Calculated properties

| Crystal | System | Functional | Remark | Result |
|---|---|---|---|---|
| the reaction Ru(acac)2(CO)2* → Ru(CH3C(O)CC(CH3)O)(acac)(CO)2* + H* on Ru/Si-terminated CsCl-type RuSi(110) | acac: acetylacetonate | harmonic transition-state theory on RPBE//rev-vdW-DF2 | - | log₁₀(k_−1/s⁻¹), reverse step, per site with θ = 1 for each reacting adsorbate, T = 300 °C -4.6; log10 of the reactive sticking coefficient at 300 °C -36.5 |
| reaction Cl2* → 2 Cl* on Si-terminated NbSi2(10-12) | - | harmonic transition-state theory on rev-vdW-DF2 | this method missed its lab check on barriers; no saddle, as the path falls straight to the products; a reactant or product has no intact minimum | log₁₀(k_−1/s⁻¹), reverse step, per site with θ = 1 for each reacting adsorbate, T = 300 °C -20.8 |
| bond scission in Mo(HF)(NH)F5* to give Mo(NH)F5* and HF* on a β-Mo2N(001) slab terminated by Mo and N atoms | - | harmonic transition-state theory on optB88-vdW//rev-vdW-DF2 | the same calculation in rev-vdW-DF2 missed its lab check on barriers; only an estimate, as no saddle converged | log₁₀(k_−1/s⁻¹), reverse step, per site with θ = 1 for each reacting adsorbate, T = 300 °C 9.7 |
| Hf(NH2)I2(a) → Hf(NH2)I(a) + I(a) on HfN(100)-Hf/N | - | harmonic transition-state theory on RPBE//rev-vdW-DF2 | the program warned about an electronic state | log₁₀(k_−1/s⁻¹), reverse step, per site with θ = 1 for each reacting adsorbate, T = 300 °C 9.2 |
| O3(ads) → O2(ads) + O(ads) on MeCp-covered Ir(111) (1.2 MeCp/nm²) | 1.61 nm² of surface per periodic cell | harmonic transition-state theory on r²SCAN+rVV10//rev-vdW-DF2 | the same calculation in rev-vdW-DF2 missed its lab check on clean surfaces' barriers; no saddle, as the path falls straight to the products | log₁₀(k_−1/s⁻¹), reverse step, per site with θ = 1 for each reacting adsorbate, T = 300 °C -6.3; log10(reaction probability per collision from the gas) at 300 °C, site blocking by the layer ignored 0.0 |
| surface reaction NH3* + F* ⟶ NH2* + HF* on the Al/Co-terminated CoAl(110) slab | - | harmonic transition-state theory on rev-vdW-DF2 | this method missed its lab check on barriers | log₁₀(k_−1/s⁻¹), reverse step, per site with θ = 1 for each reacting adsorbate, T = 300 °C 10.3 |
| the reaction Al(CH3)3* + ScCl3* → Al(CH3)3Cl* + ScCl2* on Al/Sc-terminated Al3Sc(111) | - | harmonic transition-state theory on rev-vdW-DF2 | this method missed its lab check on barriers; an adsorbate has partly split; a lower minimum than the products' lies just after the saddle; only an estimate, as no saddle converged | log₁₀(k_−1/s⁻¹), reverse step, per site with θ = 1 for each reacting adsorbate, T = 300 °C 10.4 |
| scission of SiF2I* into SiFI* and F* on the (100) face of the δ phase of Ni2Si terminated by Ni (axes b < a < c) | - | harmonic transition-state theory on rev-vdW-DF2 | this method missed its lab check on barriers; an adsorbate has partly split | log₁₀(k_−1/s⁻¹), reverse step, per site with θ = 1 for each reacting adsorbate, T = 300 °C 7.1 |